* AgCu2 in P-3m1: SG4 enthalpy of formation 0.11 eV/atom
* Al5Ni2Ru3 in P2/m: SevenNet-l3i5 (machine-learned potential) enthalpy of formation -0.71 eV/atom
* Y2CoIn in Cmcm: vdW-DF2 (remark: doubtful: it includes the strain energy of another functional's geometry) enthalpy of formation -0.28 eV/atom
* ordered In0.75Ga0.25Te0.125Se0.875 in Cm: LDA (remark: doubtful: it includes the strain energy of another functional's geometry) enthalpy of formation -0.44 eV/atom
* Ga3KNa2Te6 in C2/m: WC enthalpy of formation -0.49 eV/atom
* BiCaFe2O6 in R3: r2SCAN+rVV10 (remark: doubtful: it includes the strain energy of another functional's geometry) enthalpy of formation -1.90 eV/atom
* As2CuNb6 in P-62m: AM05 enthalpy of formation -0.30 eV/atom
* Cr2MnO8Te in Cmmm: PBEsol (remark: not the ground state) enthalpy of formation -1.63 eV/atom
* Mn6Co5Pt in Immm: PBEsol enthalpy of formation 0.00 eV/atom
* Hf2Ir3Mg in P4/mmm: PBEsol enthalpy of formation -0.77 eV/atom
* Al2CuSc3 in P4/mmm: SevenNet-0 (machine-learned potential) enthalpy of formation -0.43 eV/atom
* Ba2CaO12PbTi4 in Fmm2: r2SCAN enthalpy of formation -3.18 eV/atom
* Ag4Br4S3Sr4Te in I4mm: HSE06 enthalpy of formation -1.31 eV/atom
* BaHNSr in Cm: optB88-vdW (remark: doubtful: it includes the strain energy of another functional's geometry) enthalpy of formation -0.75 eV/atom
* ordered Hf0.25Zr0.75O2 in P422: HSE06 enthalpy of formation -3.56 eV/atom
* Br6CaPb2 in C2/m: MS1 (remark: doubtful: it includes the strain energy of another functional's geometry) enthalpy of formation -1.37 eV/atom
* Ir3Mn4PtSn4 in P-43m: optB88-vdW (remark: not the ground state; doubtful: it includes the strain energy of another functional's geometry) enthalpy of formation -0.10 eV/atom
* layered perovskite O4RuSr2: r2SCAN enthalpy of formation -2.33 eV/atom
* B4UW in Cmmm: r2SCAN (remark: doubtful) enthalpy of formation -0.54 eV/atom
* In5N2PAs2 in Imm2: LDA (remark: doubtful: it includes the strain energy of another functional's geometry) enthalpy of formation -0.08 eV/atom
* La4SSbSe2 in Fmmm: N12 (remark: doubtful: it includes the strain energy of another functional's geometry) enthalpy of formation -1.74 eV/atom
* NiB4 in R-3m: HSE06 (remark: doubtful: it includes the strain energy of another functional's geometry) enthalpy of formation -0.03 eV/atom
* Co2Ir3NiW2 in Pm: MACE-MPA-0 (machine-learned potential) enthalpy of formation -0.20 eV/atom
* Ga3RuZr2 in P6_3/mmc: r2SCAN enthalpy of formation -0.65 eV/atom